DFT results

compound; symmetry; case; functional; remark; result
B20 OsSi; -; temperature: 300, mass of: Os, mass: 101.1; Boltzmann equation in r²SCAN, with Os's mass set to 101.1; -; "average lattice thermal conductivity at 300 K (BTE, r2SCAN) with the atomic mass of one element changed 19.77 W/m-K; largest eigenvalue of κ_lat (r2SCAN, phonon BTE, T = 300 K, one element's mass altered) 19.77 W/m-K; minimum over directions of the lattice thermal conductivity κl at 300 K from r2SCAN Boltzmann transport with mass substitution on one element 19.77 W/m-K; lattice thermal conductivity anisotropy κ_max/κ_min at 300 K with one element's mass changed (BTE, r2SCAN) 1.00; isotopically pure average lattice thermal conductivity at 300 K (r2SCAN, BTE, one element's mass changed) 20.02 W/m-K; r²SCAN BTE mode-averaged phonon linewidth normalized by frequency at 300 K with mass substitution on one element 0.50 %"
CuGaSiSe4; I-4; temperature: 300, mass of: Ga, mass: 206.0; Boltzmann equation in r²SCAN, with Ga's mass set to 206; -; "average lattice thermal conductivity at 300 K (BTE, r2SCAN) with the atomic mass of one element changed 6.12 W/m-K; largest eigenvalue of κ_lat (r2SCAN, phonon BTE, T = 300 K, one element's mass altered) 7.23 W/m-K; minimum over directions of the lattice thermal conductivity κl at 300 K from r2SCAN Boltzmann transport with mass substitution on one element 5.56 W/m-K; lattice thermal conductivity anisotropy κ_max/κ_min at 300 K with one element's mass changed (BTE, r2SCAN) 1.30; isotopically pure average lattice thermal conductivity at 300 K (r2SCAN, BTE, one element's mass changed) 6.23 W/m-K; r²SCAN BTE mode-averaged phonon linewidth normalized by frequency at 300 K with mass substitution on one element 1.74 %"
AuGeAs; C2; temperature: 300, grain: 20, mass of: Au, mass: 74.0; Boltzmann equation in r²SCAN+rVV10, with Au's mass set to 74; -; "average lattice thermal conductivity at 300 K (BTE, r2SCAN) with the atomic mass of one element changed 23.04 W/m-K; largest eigenvalue of κ_lat (r2SCAN, phonon BTE, T = 300 K, one element's mass altered) 29.66 W/m-K; minimum over directions of the lattice thermal conductivity κl at 300 K from r2SCAN Boltzmann transport with mass substitution on one element 11.90 W/m-K; lattice thermal conductivity anisotropy κ_max/κ_min at 300 K with one element's mass changed (BTE, r2SCAN) 2.49; isotopically pure average lattice thermal conductivity at 300 K (r2SCAN, BTE, one element's mass changed) 23.56 W/m-K; r²SCAN BTE mode-averaged phonon linewidth normalized by frequency at 300 K with mass substitution on one element 0.43 %"
stannite Cu2ZnSiTe4; -; temperature: 300, mass of: Si, mass: 69.7; Boltzmann equation in r²SCAN, with Si's mass set to 69.7; -; "average lattice thermal conductivity at 300 K (BTE, r2SCAN) with the atomic mass of one element changed 9.02 W/m-K; largest eigenvalue of κ_lat (r2SCAN, phonon BTE, T = 300 K, one element's mass altered) 9.57 W/m-K; minimum over directions of the lattice thermal conductivity κl at 300 K from r2SCAN Boltzmann transport with mass substitution on one element 7.93 W/m-K; lattice thermal conductivity anisotropy κ_max/κ_min at 300 K with one element's mass changed (BTE, r2SCAN) 1.21; isotopically pure average lattice thermal conductivity at 300 K (r2SCAN, BTE, one element's mass changed) 9.21 W/m-K; r²SCAN BTE mode-averaged phonon linewidth normalized by frequency at 300 K with mass substitution on one element 1.10 %"
ZnSc2Se4; Fd-3m; temperature: 300, mass of: Zn, mass: 209.0; Boltzmann equation in r²SCAN, with Zn's mass set to 209; -; "average lattice thermal conductivity at 300 K (BTE, r2SCAN) with the atomic mass of one element changed 4.93 W/m-K; largest eigenvalue of κ_lat (r2SCAN, phonon BTE, T = 300 K, one element's mass altered) 4.93 W/m-K; minimum over directions of the lattice thermal conductivity κl at 300 K from r2SCAN Boltzmann transport with mass substitution on one element 4.93 W/m-K; lattice thermal conductivity anisotropy κ_max/κ_min at 300 K with one element's mass changed (BTE, r2SCAN) 1.00; isotopically pure average lattice thermal conductivity at 300 K (r2SCAN, BTE, one element's mass changed) 5.02 W/m-K; r²SCAN BTE mode-averaged phonon linewidth normalized by frequency at 300 K with mass substitution on one element 1.68 %"
Hf3SnO8; P1; temperature: 300, mass of: Sn, mass: 178.5; Boltzmann equation in r²SCAN, with Sn's mass set to 178.5; -; "average lattice thermal conductivity at 300 K (BTE, r2SCAN) with the atomic mass of one element changed 7.05 W/m-K; largest eigenvalue of κ_lat (r2SCAN, phonon BTE, T = 300 K, one element's mass altered) 7.70 W/m-K; minimum over directions of the lattice thermal conductivity κl at 300 K from r2SCAN Boltzmann transport with mass substitution on one element 6.07 W/m-K; lattice thermal conductivity anisotropy κ_max/κ_min at 300 K with one element's mass changed (BTE, r2SCAN) 1.27; isotopically pure average lattice thermal conductivity at 300 K (r2SCAN, BTE, one element's mass changed) 7.09 W/m-K; r²SCAN BTE mode-averaged phonon linewidth normalized by frequency at 300 K with mass substitution on one element 1.70 %"
MgHgO2; R-3m; temperature: 300, mass of: Mg, mass: 175.0; Boltzmann equation in r²SCAN, with Mg's mass set to 175; -; "average lattice thermal conductivity at 300 K (BTE, r2SCAN) with the atomic mass of one element changed 16.83 W/m-K; largest eigenvalue of κ_lat (r2SCAN, phonon BTE, T = 300 K, one element's mass altered) 25.60 W/m-K; minimum over directions of the lattice thermal conductivity κl at 300 K from r2SCAN Boltzmann transport with mass substitution on one element 12.45 W/m-K; lattice thermal conductivity anisotropy κ_max/κ_min at 300 K with one element's mass changed (BTE, r2SCAN) 2.06; isotopically pure average lattice thermal conductivity at 300 K (r2SCAN, BTE, one element's mass changed) 18.35 W/m-K; r²SCAN BTE mode-averaged phonon linewidth normalized by frequency at 300 K with mass substitution on one element 1.88 %"
Cd3Ti2O7; Cmc21; temperature: 300, mass of: Cd, mass: 65.4; Boltzmann equation in r²SCAN, with Cd's mass set to 65.4; -; "average lattice thermal conductivity at 300 K (BTE, r2SCAN) with the atomic mass of one element changed 2.79 W/m-K; largest eigenvalue of κ_lat (r2SCAN, phonon BTE, T = 300 K, one element's mass altered) 2.81 W/m-K; minimum over directions of the lattice thermal conductivity κl at 300 K from r2SCAN Boltzmann transport with mass substitution on one element 2.76 W/m-K; lattice thermal conductivity anisotropy κ_max/κ_min at 300 K with one element's mass changed (BTE, r2SCAN) 1.02; isotopically pure average lattice thermal conductivity at 300 K (r2SCAN, BTE, one element's mass changed) 2.80 W/m-K; r²SCAN BTE mode-averaged phonon linewidth normalized by frequency at 300 K with mass substitution on one element 4.43 %"
Al2SnO4F2; Pnma; temperature: 300, mass of: Sn, mass: 72.6; Boltzmann equation in r²SCAN, with Sn's mass set to 72.6; -; "average lattice thermal conductivity at 300 K (BTE, r2SCAN) with the atomic mass of one element changed 9.33 W/m-K; largest eigenvalue of κ_lat (r2SCAN, phonon BTE, T = 300 K, one element's mass altered) 10.19 W/m-K; minimum over directions of the lattice thermal conductivity κl at 300 K from r2SCAN Boltzmann transport with mass substitution on one element 8.89 W/m-K; lattice thermal conductivity anisotropy κ_max/κ_min at 300 K with one element's mass changed (BTE, r2SCAN) 1.15; isotopically pure average lattice thermal conductivity at 300 K (r2SCAN, BTE, one element's mass changed) 9.42 W/m-K; r²SCAN BTE mode-averaged phonon linewidth normalized by frequency at 300 K with mass substitution on one element 1.11 %"
YWN2; P-1; temperature: 300, grain: 20, mass of: N, mass: 56.0; Boltzmann equation in r²SCAN, with N's mass set to 56; without scattering by electrons; "average lattice thermal conductivity at 300 K (BTE, r2SCAN) with the atomic mass of one element changed 8.09 W/m-K; largest eigenvalue of κ_lat (r2SCAN, phonon BTE, T = 300 K, one element's mass altered) 8.61 W/m-K; minimum over directions of the lattice thermal conductivity κl at 300 K from r2SCAN Boltzmann transport with mass substitution on one element 7.21 W/m-K; lattice thermal conductivity anisotropy κ_max/κ_min at 300 K with one element's mass changed (BTE, r2SCAN) 1.19; isotopically pure average lattice thermal conductivity at 300 K (r2SCAN, BTE, one element's mass changed) 8.12 W/m-K; κph,a (300 K, r2SCAN BTE, modified mass for one atomic species) 8.60 W/m-K"
1T-ZrSe2; P-3m1; temperature: 300, mass of: Zr, mass: 183.8; Boltzmann equation in r²SCAN+D4, with Zr's mass set to 183.8; -; "average lattice thermal conductivity at 300 K (BTE, r2SCAN) with the atomic mass of one element changed 6.21 W/m-K; largest eigenvalue of κ_lat (r2SCAN, phonon BTE, T = 300 K, one element's mass altered) 8.54 W/m-K; minimum over directions of the lattice thermal conductivity κl at 300 K from r2SCAN Boltzmann transport with mass substitution on one element 1.56 W/m-K; lattice thermal conductivity anisotropy κ_max/κ_min at 300 K with one element's mass changed (BTE, r2SCAN) 5.49; isotopically pure average lattice thermal conductivity at 300 K (r2SCAN, BTE, one element's mass changed) 6.31 W/m-K; r²SCAN BTE mode-averaged phonon linewidth normalized by frequency at 300 K with mass substitution on one element 3.37 %"
CaNb2O6; P21/c; temperature: 300, grain: 20, mass of: Ca, mass: 87.6; Boltzmann equation in r²SCAN, with Ca's mass set to 87.6; -; "average lattice thermal conductivity at 300 K (BTE, r2SCAN) with the atomic mass of one element changed 4.07 W/m-K; largest eigenvalue of κ_lat (r2SCAN, phonon BTE, T = 300 K, one element's mass altered) 5.54 W/m-K; minimum over directions of the lattice thermal conductivity κl at 300 K from r2SCAN Boltzmann transport with mass substitution on one element 3.33 W/m-K; lattice thermal conductivity anisotropy κ_max/κ_min at 300 K with one element's mass changed (BTE, r2SCAN) 1.66; isotopically pure average lattice thermal conductivity at 300 K (r2SCAN, BTE, one element's mass changed) 4.09 W/m-K; r²SCAN BTE mode-averaged phonon linewidth normalized by frequency at 300 K with mass substitution on one element 2.49 %"
NaYSe2; R-3m; temperature: 300, mass of: Na, mass: 39.1; Boltzmann equation in r²SCAN, with Na's mass set to 39.1; -; "average lattice thermal conductivity at 300 K (BTE, r2SCAN) with the atomic mass of one element changed 3.46 W/m-K; largest eigenvalue of κ_lat (r2SCAN, phonon BTE, T = 300 K, one element's mass altered) 4.42 W/m-K; minimum over directions of the lattice thermal conductivity κl at 300 K from r2SCAN Boltzmann transport with mass substitution on one element 1.54 W/m-K; lattice thermal conductivity anisotropy κ_max/κ_min at 300 K with one element's mass changed (BTE, r2SCAN) 2.86; isotopically pure average lattice thermal conductivity at 300 K (r2SCAN, BTE, one element's mass changed) 3.50 W/m-K; r²SCAN BTE mode-averaged phonon linewidth normalized by frequency at 300 K with mass substitution on one element 1.70 %"
HfSi2O6; C2/c; temperature: 300, mass of: Si, mass: 178.5; Boltzmann equation in r²SCAN, with Si's mass set to 178.5; -; "average lattice thermal conductivity at 300 K (BTE, r2SCAN) with the atomic mass of one element changed 8.50 W/m-K; largest eigenvalue of κ_lat (r2SCAN, phonon BTE, T = 300 K, one element's mass altered) 11.22 W/m-K; minimum over directions of the lattice thermal conductivity κl at 300 K from r2SCAN Boltzmann transport with mass substitution on one element 6.85 W/m-K; lattice thermal conductivity anisotropy κ_max/κ_min at 300 K with one element's mass changed (BTE, r2SCAN) 1.64; isotopically pure average lattice thermal conductivity at 300 K (r2SCAN, BTE, one element's mass changed) 8.58 W/m-K; r²SCAN BTE mode-averaged phonon linewidth normalized by frequency at 300 K with mass substitution on one element 1.29 %"
Mg3TeSe2; Cmc21; temperature: 300, mass of: Mg, mass: 50.0; Boltzmann equation in r²SCAN, with Mg's mass set to 50; -; "average lattice thermal conductivity at 300 K (BTE, r2SCAN) with the atomic mass of one element changed 8.37 W/m-K; largest eigenvalue of κ_lat (r2SCAN, phonon BTE, T = 300 K, one element's mass altered) 9.17 W/m-K; minimum over directions of the lattice thermal conductivity κl at 300 K from r2SCAN Boltzmann transport with mass substitution on one element 7.73 W/m-K; lattice thermal conductivity anisotropy κ_max/κ_min at 300 K with one element's mass changed (BTE, r2SCAN) 1.19; isotopically pure average lattice thermal conductivity at 300 K (r2SCAN, BTE, one element's mass changed) 8.70 W/m-K; r²SCAN BTE mode-averaged phonon linewidth normalized by frequency at 300 K with mass substitution on one element 0.89 %"
beta-NaVO3; -; temperature: 300, mass of: Na, mass: 7.0; Boltzmann equation in r²SCAN, with Na's mass set to 7; -; "average lattice thermal conductivity at 300 K (BTE, r2SCAN) with the atomic mass of one element changed 2.37 W/m-K; largest eigenvalue of κ_lat (r2SCAN, phonon BTE, T = 300 K, one element's mass altered) 4.28 W/m-K; minimum over directions of the lattice thermal conductivity κl at 300 K from r2SCAN Boltzmann transport with mass substitution on one element 1.11 W/m-K; lattice thermal conductivity anisotropy κ_max/κ_min at 300 K with one element's mass changed (BTE, r2SCAN) 3.84; isotopically pure average lattice thermal conductivity at 300 K (r2SCAN, BTE, one element's mass changed) 2.38 W/m-K; r²SCAN BTE mode-averaged phonon linewidth normalized by frequency at 300 K with mass substitution on one element 5.56 %"